We ran DFT (r2SCAN) on CaYIn in P63/mmc and found that its compression modulus is 45 GPa.